Calculated properties

compound, space group, system, functional, remark, result
bare Mo(110) slab, -, "surface Mo atom (bonded to H and 10 Mo, and to C of the adsorbate; level with the adsorbate-free surface's top heavy atom; one of 2 alike) beside the adsorbed product of the step Pt(MeCp)Me3 → Pt(MeCp)Me2* + Me*, coverage 0.89 per nm²", r2SCAN on r2SCAN+rVV10 geometries, the product may have lower forms, "Q_Bader of Mo (ground state) 0.16 e; Q_Bader of Mo (final state, incl. core-hole charge) -0.28 e"
Rh, Fm-3m, aluminum on a lattice site (Al_Rh), r2SCAN + defect scattering theory, -, specific residual resistivity (dilute limit) 3.14 μΩ cm per at.%
gas-phase dissociative electron attachment e⁻ + BF3(OMe2) → BF2(OMe2) + F⁻, -, -, B2GP-PLYP-D3(BJ)//ωB97X-D3(BJ), not checked against measurements, "Eth (thermochemical, 0 K) 4.01 eV"
NiSi, Pnma, "nitrogen trapped by the silicon vacancy, N next to 2 Si and 2 Ni, one Ni atom moved from its own site to a site of Si", r²SCAN, -, net Bader charge of nitrogen -1.90 e; N Bader volume 11.5 Å^3
adsorbed pyridine on the bare Cu(111) surface, -, "coverage 1.14 per nm², intact", vdW-DF2, the same calculation in r2SCAN+rVV10 missed its lab check, ΔE_ads (negative means binding) -0.59 eV
low-density non-crystalline InGaZnO4 (mass density 5.24 g/cm³), -, "In atom (neighbours O at 2.12, 2.13, 2.20, 2.22, 2.24 and 2.40 Å; nearest metal Zn at 3.06 Å; 4.86 Å from the defect) at an O vacancy (charge +1; the missing O was bonded to 2 In and 1 Zn; nearest metals In at 2.0 Å, In at 2.0 Å, Zn at 2.2 Å, Zn at 3.1 Å and Ga at 3.1 Å)", r²SCAN, a learned potential made the glass; this form is never the stable one in HSE06, integrated s spin density within the atom's PAW sphere 0.004 electrons; p-electron spin moment of the atom within its PAW sphere 0.001 electrons; spin-up minus spin-down d occupation in the atom's PAW sphere 0.000 electrons
SiO2 on (1-100)-oriented SiC (4H polytype), -, C atom (bonded to 3 Si at 1.78 to 1.79 Å; 0.0 Å from the defect's centre; 0.2 Å into the 4H-SiC from the interface) at a C dangling bond (backed by three Si) (charge -1; 0.2 Å into the 4H-SiC from the interface) in a stack, HSE06 ΔSCF, atoms' shifts narrowly missed their lab check; one small model of the interface, ΔBE(C 1s) vs. the interior average of defect-free 4H-SiC -2.31 eV
"SiH2(NHtBu)2 adsorbed on bare CoSi2(111), ending in a Si-Co-Si trilayer", -, "coverage 0.91 per nm², intact", r2SCAN+rVV10, "at best metastable, as a reacted form is lower in r2SCAN+rVV10", net atoms-in-molecules (Bader) charge on the adsorbate -0.04 e; Δφ upon adsorption -1.45 eV
gaseous Si2H5(NiPr2)⁺, -, "doublet, cation of: (diisopropylamino)disilane", ωB97X-D3(BJ), -, length of the longest Si–H bond 1.482 Å; interatomic distance d(Si-Si) 2.347 Å
adsorbate-free anatase TiO2(101), -, "etch step *TiCl3 + HCl(g) → *TiCl3-Cl + H (on 1 O) (HCl splitting its H-Cl bond; once the site has reacted with 3 HCl), 1.16 nm² cell", r2SCAN+rVV10, the saddle covers only a later part of the step; the saddle may be that of another motion, zero-point correction to the activation barrier from the adsorbed state 0.00 eV; ZPE correction to ETS (referenced to separated reactants) 0.04 eV
rutile TiO2 supercell (16 formula units) containing 2 oxygen vacancies and 4 Al substituting for Ti, -, "lowest arrangement found, stress-free, space group C2/m, the ideal rutile cell's axes a ≤ b, single domain at 0 K and fixed strain", r2SCAN+rVV10 with PBEsol's Born charges and ε∞, this method missed its lab check; undoped rutile TiO2 comes out much too soft, c-axis relative permittivity between −1 and +1 MV/cm 45.5; polarization change ΔP along c under an applied field of 1 MV/cm 3.94 μC/cm2; stored energy density U under an electric field of 1 MV/cm along c 1.96 J/cm³
"Pca2₁ Hf0.5Zr0.5O2 with 6.25% Gd on cation sites, compensated by vacancies on 1.56% of O sites", -, "(001) film at -2% biaxial strain, one quasi-random Hf15Zr15Gd2O63 cell, uniform polarization reversal through the tetragonal structure", PBEsol, the same calculation in r2SCAN+rVV10 missed its lab check; real films switch at far lower fields, "Ec (intrinsic, max. path slope, forward) 10.0 MV/cm; backward intrinsic coercive field (maximum-slope estimate from the switching path) 6.1 MV/cm"
amorphous In-Ga-Zn-O (In:Ga:Zn = 5:1:3), -, "In atom (bonded to 6 O; to 5 O without the defect; 3.31 Å from the defect) at interstitial H (charge -1; as H on metal; nearest metals In at 1.8 Å, In at 2.1 Å, Zn at 2.3 Å, In at 3.2 Å and In at 3.3 Å)", HSE06 on r2SCAN geometries, "such values missed their lab check, which had only other elements; a learned potential made the glass; usually not the lowest form at this charge; includes a lasting rearrangement of the glass", C_Q (e²qQ/h) of ¹¹⁵In 190 MHz
surface dissociation step C2H5* + * → CH3CH* + H* on N/Ti-terminated TiN(100), -, -, RPBE//rev-vdW-DF2, -, activation energy (Ea) relative to the adsorbed reactant state 2.21 eV
first intermediate in the aqueous cleavage of the Ge-H bond of Ge(OH)3-H by F⁻, -, "3 further explicit waters, etchant at 1 mol/L, associative path; at this point: adduct", ωB97M-V/SMD//B3LYP-D4, -, Wiberg bond index of the Ge–H bond to the leaving group 0.85; intrinsic atomic orbital (IAO) charge on the Ge center 1.49 e; IAO partial charge of the leaving hydrogen atom -0.15 e; Ge–F Wiberg index for the newly created bond 0.41
gas-phase ion-pair formation e⁻ + EtPO3H2 → CH3CHP(O)(OH)2⁺ (rearranged) + H⁻ + e⁻, -, parent molecule: ethylphosphonic acid, ωB97M-V//ωB97X-D3(BJ), not checked against measurements, "Eth (thermochemical, 0 K) 9.74 eV"
an O vacancy near the interface of amorphous Al2O3 on amorphous SiO2, -, "5.4 Å into the amorphous Al2O3 from interface 2, at a site bonded to 2 Al, Fermi level at the VBM of amorphous Al2O3, against O2 molecules", HSE06, one site in one model; a nearby site is lower; a lower state of another sort isn't counted; includes a wider rearrangement of the stack; not converged with the cell's size; a lower structure may be missing; not checked against measurements, E_f (q = +2) -2.85 eV
amorphous HfO2 film surface with an areal OH density of 6.7/nm², -, "reaction O-H* + MoOF4 → O-MoF4(OH)*, 1.19 nm² cell, gas at 10 Pa", transition-state theory on rev-vdW-DF2//r2SCAN+rVV10, "this method missed its lab check on sticking probabilities; a higher saddle may lie on the way; includes a rearrangement of the surface; one patch of a glass that a learned potential made; other bonds change too; the adsorbed molecule has a nearly broken bond; the product can fall back, so it assumes a further step that takes 1 s; the saddle may be that of another motion; with estimated vibrations", "lg(r_net / s⁻¹) per site, competing pathways excluded, T = 150 °C -15.1; lg(r_net / s⁻¹) per site, competing pathways excluded, T = 250 °C -12.3; lg(r_net / s⁻¹) per site, competing pathways excluded, T = 350 °C -10.5; lg(r_net / s⁻¹) per site, competing pathways excluded, T = 450 °C -9.3"
bare Pt(111), -, "reaction [C4H9S]* + HfCl4 → Cl* + [C4H9S]HfCl3 at a full inhibitor layer of butanethiol (bound by BuSH → C4H9S* + ½ H2; 5.4 per nm²), less one molecule per cell,, 1.67 nm² cell, gas at 10 Pa", transition-state theory on r2SCAN+rVV10, not checked against measurements; no saddle was found; the products lie above the transition state; with estimated vibrations, lg of the reactive collision probability at the surface at 250 °C -9.1
HCOOH(ads) → COOH(ads) + H(ads) on Ru(0001) at an O precoverage of 11.8 nm⁻², -, 1.02 nm² cell, RPBE//rev-vdW-DF2, -, "reverse reaction barrier with respect to separately adsorbed products 0.77 eV; transition-state energy referenced to the vapor-phase reactant 1.52 eV; coverage-induced shift of the transition-state energy from its clean-surface value, both relative to the gas phase 1.16 eV"
the Σ19 (116)[1-10] symmetric tilt grain boundary in diamond-cubic Si, -, -, PBEsol, not checked against measurements; a lower structure may exist; may depend on the cell's size, "grain-boundary energy, γGB 0.797 J/m^2"
the gas-phase reaction SiCpCl3 → SiCpCl2 + Cl, -, -, CCSD(T)//PBE0-D3(BJ), -, bond-breaking enthalpy at 298 K 461.0 kJ/mol
F_O defect in a-In-Zn-O (In/Zn = 1/3), -, "at an O site originally bonded to In at 2.08 Å, In at 2.11 Å, Zn at 2.15 Å, In at 2.35 Å, Fermi level at the conduction band minimum, against ½F2 and ½O2", HSE06, a learned potential made the glass; not checked against measurements; one site in one model, E_f (q = +1) -1.39 eV
single interstitial Ru atom in a-SiBCN:H with 8% H, -, mean over cells' lowest sites, DD-PBE0 on r2SCAN geometries, not checked against measurements; the glass is a bond-switching model; the guest binds to a flaw of the glass in some cells, acceptor ionization energy (0/−1) 3.07 eV
HfZrO4, P-1, "Ti on Hf's site, an ordered alloy", DD-RSH-CAM, this charge state isn't settled, "nearest-neighbour Ti–O distance, charge state -2 2.15 Å; Δr(Ti) from the lattice site, q = -2 0.05 Å"
fluorinated wurtzite ZnO(10-10) with 11.9 F/nm², -, "reaction Zn* + 2 F* + 2 NH3(g) → Zn vacancy + Zn(NH2)2(g) + 2 HF(g) at a top Zn atom (originally bonded to 4 F and 1 O), 1.34 nm² cell", HSE06-D3(BJ)//r2SCAN+rVV10, "r2SCAN+rVV10 missed its lab check on which materials etch; the surface is metastable, as it has a lower form", energy of the overall reaction per atom removed 3.59 eV
"bare cubic TaN(100), distorted versus amorphous SiO2 with 4.1 OH per nm²", -, "initial uptake of methoxo(methyl)bis(methylcyclopentadienyl)hafnium with no inhibitor, precursor at 10 Pa", transition-state theory on rev-vdW-DF2//r2SCAN+rVV10 (no better than guessing on published processes), "this method missed its lab check on sticking probabilities; first steps on ideal surfaces, not a film's selectivity; one patch of a glass that a learned potential made; the limits are for a further step that takes 1 s or no time; the reference surface relaxed to a lower form; the slab has a lower form; this approach missed its lab check on selectivity; uptake on TaN(100) may be too high", "lower bound on log₁₀(r_TaN(100)/r_SiO2) at 250 °C -1.0; lower bound on log₁₀(r_TaN(100)/r_SiO2) at 350 °C -3.1; log10 of the TaN(100)/SiO2 uptake rate ratio, upper limit, at 250 °C 0.9; log10 of the TaN(100)/SiO2 uptake rate ratio, upper limit, at 350 °C 1.9"
gaseous HOCH2CH2OH, -, name: ethylene glycol, binary-encounter-Bethe (BEB) theory on Hartree-Fock orbitals with an ωB97M-V threshold, not checked against measurements, 12 eV total electron ionisation (EI) cross-section 0.126 Å²; 15 eV total electron ionisation (EI) cross-section 0.613 Å²; 20 eV total electron ionisation (EI) cross-section 2.05 Å²; 30 eV total electron ionisation (EI) cross-section 4.78 Å²; 50 eV total electron ionisation (EI) cross-section 7.45 Å²; 70 eV total electron ionisation (EI) cross-section 8.31 Å²
gaseous ZrCpH2, -, name: (cyclopentadienyl)dihydridozirconium, ωB97X-D3(BJ), -, length of the shortest bond between central Zr and ligand C 2.432 Å; longest centre–ligand distance r_max(Zr–C) 2.516 Å; central atom–ligand distance d(Zr–H) 1.904 Å; minimum cyclopentadienyl–zirconium–hydrogen angle 112 °; largest cyclopentadienyl–Zr–H angle 118 °; ∠H–Zr–H 122 °
the gas-phase reaction AlH2(NHMe) → AlH3 + HN=CH2, -, -, CCSD(T)//PBE0-D3(BJ), not checked against measurements, ΔrH(298 K) 201.7 kJ/mol
clean W(110) vs. a-Si3N4 bearing 4.3 NH2/nm² and 4.3 NH/nm², -, "initial uptake of Hf(NO3)4 after the inhibitor (dimethylamino)trimethylsilane (100 Pa; a full layer wherever it stays), precursor at 10 Pa", transition-state theory on rev-vdW-DF2//r2SCAN+rVV10 (no better than guessing on published processes), "this method missed its lab check on sticking probabilities; first steps on ideal surfaces, not a film's selectivity; one patch of a glass that a learned potential made; the limits are for a further step that takes 1 s or no time; the slab has a lower form; this approach missed its lab check on selectivity; uptake on Si3N4 may be too high; uptake on W(110) may be too high", lower limit of log10 of the uptake-rate ratio W(110)/Si3N4 at 150 °C 0.0; upper limit of log10 of the uptake rate on W(110) over that on Si3N4 at 150 °C 1.6
"SrTiO3 in the perovskite structure with 1 Zn and 2 La substituting for Ti and Sr, respectively, per 8 f.u.", -, "lowest arrangement found, stress-free, space group P1, pseudocubic axes a ≤ b ≤ c", LDA, not checked against measurements; omits the quantum motion that keeps real SrTiO3 non-polar; includes local shifts around the defects, average polar displacement of Ti along a 0.029 Å; average b-axis polar displacement of titanium atoms 0.020 Å; mean polar displacement Δ_Ti along c 0.038 Å